Simulation summary

* monoclinic Zn3CdO2S2 (space group C2): MACE-MPA-0+D3(BJ) (machine-learned potential) bulk modulus K 91 GPa
* rhombohedral CaCdPH (space group R-3m): SevenNet-l3i5 (machine-learned potential) bulk modulus K 50 GPa
* rhombohedral Cu6Te3Se (space group R3): MACE-MPA-0 (machine-learned potential) bulk modulus K 54 GPa
* monoclinic strontium yttrium niobate (space group C2/m): DFT-PBEsol bulk modulus K 147 GPa